formula & space group & theory & remark & ΔEf [eV/atom] & experiment \\
\hline
tetragonal TaTiNbMo5 & No. 107 & PET-OMat-S (machine-learned potential) & - & -0.1 & - \\
rhombohedral Pb2ZnSnTe4 & No. 160 & HSE06 & doubtful: it includes the strain energy of another functional's geometry & -0.3 & - \\
Ga4SSeTe4 & R3m & PET-OMat-S (machine-learned potential) & doubtful: it includes the strain energy of another functional's geometry & -0.2 & - \\
tetragonal RuCuZn2 & No. 131 & MACE-MPA-0 (machine-learned potential) & - & 0.0 & - \\
Ba2RuFeO6 & Fm-3m & HSE06 & doubtful: it includes the strain energy of another functional's geometry & -2.1 & - \\
rhombohedral V2TiTa2C5 & No. 160 & PBEsol & - & -0.7 & - \\
HfSTe & P-6m2 & r2SCAN+rVV10 & - & -1.2 & - \\
monoclinic CoPtSe4 & No. 12 & rVV10 & - & -0.3 & - \\
monoclinic Pt7Li3 & No. 12 & LDA & doubtful: it includes the strain energy of another functional's geometry & -0.4 & - \\
rhombohedral Mg2Hg3SSe4 & No. 160 & LDA & - & -0.7 & - \\
orthorhombic InAlBP3 & No. 44 & RPA@r2SCAN & - & -0.3 & - \\
tetragonal LaVS4 & No. 88 & HSE06 & - & -1.3 & - \\
YScGaN3 & Imm2 & r2SCAN+rVV10 & doubtful: it includes the strain energy of another functional's geometry & -1.4 & - \\
monoclinic Al2STe2 & No. 12 & rev-vdW-DF2 & - & -0.7 & - \\
rhombohedral CdAl2O4 & No. 160 & HSE06 & - & -2.5 & CdAl2O4 (phase not stated): formation enthalpy -458.8 kcal/mol (298 K) \\
tetragonal LaCoPtSi2 & No. 129 & r2SCAN+rVV10 & - & -0.9 & - \\
orthorhombic SiZr2N & No. 71 & MACE-MPA-0 (machine-learned potential) & - & -0.7 & - \\
orthorhombic YTaN2O & No. 26 & r2SCAN & - & -2.2 & - \\
orthorhombic Ti3NbSi2 & No. 65 & OFR2 & doubtful: it includes the strain energy of another functional's geometry & -0.7 & - \\
tetragonal ZrPt8 & No. 139 & PBEsol & - & -0.5 & - \\
tetragonal K3Mg2F7 & No. 139 & PBEsol & - & -3.2 & - \\
orthorhombic SnZn4O5 & No. 71 & PBEsol & - & -1.2 & - \\
rhombohedral NiMoF6 & No. 148 & HSE06 & - & -2.6 & - \\
TiSn2S3Se3 & R3 & PET-OMat-S+D3(BJ) (machine-learned potential) & - & -0.7 & - \\